Computed values

MnCu3Fe2Ge6 (space group C2/m) by PET-OMat-S (machine-learned potential) → energy of formation 0.02 eV/atom
Rh2NiSn (space group Fm-3m) by PBEsol+SOC → density of states within about 0.2 eV of the Fermi level 1.271 states/eV per atom, largest spin moment on one atom 0.573 μB, largest orbital moment on one atom, in size 0.070 μB
AlLa3O (space group Pm-3m), neutral Al(La) defect, 40-atom supercell, elemental reference states by BEEF-vdW (remark: doubtful) → defect formation energy 1.80 eV
Pd5Fe3 (space group P4/mmm), (110)-oriented surface, 5.7 Å slab by PBEsol+DMFT → largest lasting moment of a d shell in the paramagnet 2.992 μB, largest instantaneous moment of a d shell 3.092 μB
IrV2Ti (space group Ama2) by PET-OMAD-S (machine-learned potential) → shear modulus (Hill average) 92.65 GPa, Young's modulus (Hill average) 241.7 GPa, Poisson's ratio (Hill average) 0.304, longitudinal speed of sound in a polycrystal 5.662 km/s, transverse speed of sound in a polycrystal 3.003 km/s, elastic Debye temperature 416.4 K
MgHfBi, (100) film, about 11 Å thick ({110} on the underlying tetragonal axes), with Cd for the outermost Mg by DFT-r2SCAN → calculated band gap 0.00 eV
Bi3Sn2Au4 (space group C2/m), (110)-oriented surface, 7.9 Å slab by DFT-HSE06 → work function 4.34 eV
Zn3Y3In2Mg (space group Amm2) by DFT-PBEsol → density of states within about 0.4 eV of the Fermi level 0.532 states/eV per atom, energy of mixing from MgYZn and InYZn in the P-62m structure -28.45 meV/atom
Al2Ag5 (space group R-3m), (0001)-oriented surface, 15.8 Å slab by MACE-MPA-0 (machine-learned potential) → surface energy 0.72 J/m2
TiFe2Al (space group P4/mmm) by DFT-r2SCAN → density of states within about 0.4 eV of the Fermi level 0.642 states/eV per atom, largest spin moment on one atom 0.762 μB
CoY3 (space group Pnma), (001)-oriented surface, 9.3 Å slab by r²SCAN+rVV10 (remark: doubtful: it includes the strain energy of another functional's geometry) → surface energy 1.32 J/m2
Y3C (space group R-3m), (11-20)-oriented surface, 3.5 Å slab by DFT-r2SCAN → surface energy 1.06 J/m2
BaCu6As2 (space group P4/mmm), Ge substituting for As, 12.5% Ge by optB88-vdW → density of states within about 0.4 eV of the Fermi level 0.301 states/eV per atom
BaFe2Se4 (space group I4/m), (100) surface, 3.8 Å film by PBEsol+DMFT → largest lasting moment of a d shell in the paramagnet 2.541 μB, largest instantaneous moment of a d shell 2.806 μB
InGa4As4Sb (space group Cm), (010) surface, 4.1 Å film by DFT (LDA) (remark: doubtful: it includes the strain energy of another functional's geometry) → surface energy 0.61 J/m2
LaMn4Al8 (space group C2/m), Ge substituting for Al (10-fold site), 1 in 16 by BEEF-vdW (remark: not the ground state) → density of states within about 0.4 eV of the Fermi level 0.641 states/eV per atom, spin polarisation near the Fermi level -30.83 %, net spin moment of the cell 18.58 μB, largest spin moment on one atom 2.460 μB